Computed values

compound  symmetry  case  method  remark  result  experimental value
CaBe2Ge2-type Pd2SrSb2(111) surface  -  -  r2SCAN  -  work function 4.03 eV  -
InLa2  P6_3/mmc, No. 194  spin polarization neglected  r2SCAN  -  volume 32.8 Å³/atom  -
Heusler GaTaCo2  -  -  the RPA on formation and cohesion (on r2SCAN's orbitals)  -  cohesive energy by the RPA 5.11 eV per atom  -
CuY3SiS7  P6_3, No. 173  -  r2SCAN  -  net magnetic moment 0.00 μB/atom  -
rhombohedral antimony tritelluride  -  -  r2SCAN+rVV10  -  calculated least direct gap 0.29 eV  -
CdNaAs  P4/nmm, No. 129  -  HSE06  -  calculated band gap 0.44 eV  -
GaPO4  C2221  -  AFQMC on cohesion (with the RPA's size correction)  -  cohesive energy by AFQMC 5.223 eV per atom; share of the cohesive energy that comes from correlation 36 %  -
Mn23C6  Fm-3m, No. 225  -  r2SCAN  -  density 7.34 g/cm³; energy above competing phases 94 meV/atom; cohesive energy 4.12 eV/atom; states at Fermi level 0.38 per eV per atom  density 7.53 g/cm³ (X-ray density)
ZnSc3N  Imma, No. 74  -  r2SCAN  -  density 4.25 g/cm³; energy above competing phases -54 meV/atom; cohesive energy 4.78 eV/atom; states at Fermi level 0.11 per eV per atom  -
ZnCdTeS  R3m, No. 160  -  r2SCAN+rVV10  -  formation energy -0.67 eV/atom  -
manganese aluminum oxide spinel  -  -  r2SCAN+U  -  formation energy -3.02 eV/atom  formation enthalpy -2100.4 kJ/mol (cubic, 298 K)
Ta2TiB2  P4/mbm, No. 127  -  r2SCAN  -  net magnetic moment 0.00 μB/atom  -
CrNb4Si3  I4/mcm, No. 140  -  PBEsol  -  calculated band gap 0.00 eV  -
MnAs2O6  P-31m, No. 162  -  r2SCAN+U  -  net magnetic moment 0.00 μB/atom  -
ordered W0.25Mo0.75Se2  P-6m2, No. 187  -  r2SCAN+rVV10  -  formation energy -0.72 eV/atom  -
InSbS2  R-3m, No. 166  -  r2SCAN+rVV10  -  shear modulus 19 GPa; Young's modulus 52 GPa  -
InPt(40-1) surface  C2/m, No. 12  -  r2SCAN  -  surface energy 1.15 J/m2  -
Y2Cu2O5  Pna21  -  a study of an altermagnet's splitting in HSE06 (with r2SCAN+U's k-mesh correction)  from a coarse k-mesh  mean altermagnetic splitting in HSE06 0.005 eV  -
Hf2AlSi2  Immm  -  r2SCAN  -  net magnetic moment 0.00 μB/atom  -
CdMoZr2  Fm-3m, No. 225  -  r2SCAN  -  volume 20.0 Å³/atom  -
Ca3ScAl8  R3m  -  r2SCAN  -  net magnetic moment 0.00 μB/atom  -
V3CP  Cmcm, No. 63  -  PBEsol  -  net magnetic moment 0.00 μB/atom  -
Al2S3  R-3c  -  r2SCAN  -  formation energy -1.21 eV/atom  Al2S3 (P61): formation enthalpy -724 kJ/mol (single crystal, 298 K)
Hf3AlN2  P6_3/mmc, No. 194  -  r2SCAN  -  net magnetic moment 0.00 μB/atom  -